DFT results

r2SCAN+rVV10 predicts that Pt3Se4TeS [Cm] has a heat of formation of -0.43 eV/atom.
r2SCAN+rVV10 gives rucklidgeite (PbBi₂Te₄) a heat of formation of -0.33 eV/atom. When PbBi2Te4 (R-3m) is measured, the formation enthalpy is -150 kJ/mol.
DFT-LDA predicts that ScZn3InO6 [R3m] (remark: doubtful: it includes the strain energy of another functional's geometry) has a heat of formation of -2.17 eV/atom.
PET-MAD-S 1.6 (machine-learned potential) gives In₂GeS [R3̄m] a heat of formation of -0.19 eV/atom.
PET-OMat-S (machine-learned potential) gives CoCuAl₂ [Fm3̄m] a heat of formation of -0.37 eV/atom.
GGA-PBEsol predicts that NbRhAl2 [P4/mmm] has a heat of formation of -0.69 eV/atom.
PET-OMat-S (machine-learned potential) predicts that CdAl2SeTe3 [P1] has a heat of formation of -0.55 eV/atom.
GGA-PBEsol gives SrIrZn₂ [R3m] a heat of formation of -0.24 eV/atom.
PET-OMat-S (machine-learned potential) gives TiRu₅ [Cmmm] a heat of formation of -0.10 eV/atom.
r²SCAN gives Na₂Li₂SrP₂ [R3̄m] a heat of formation of -0.83 eV/atom.
PET-OMAD-S (machine-learned potential) predicts that Sc₃As₂Se [Immm] has a heat of formation of -1.58 eV/atom.
HSE predicts that K₂PdPt₂Te₄ [Fmmm] has a heat of formation of -0.78 eV/atom.
optB88-vdW gives Sn4GeSe5 [R-3m] a heat of formation of -0.42 eV/atom.
TM gives CaBe₂PAs [I4mm] a heat of formation of -0.62 eV/atom.
r²SCAN gives Al₃BN₃Sb [P3m1] a heat of formation of -0.71 eV/atom.
GGA-PBEsol gives MoP [Cmcm] a heat of formation of -0.48 eV/atom.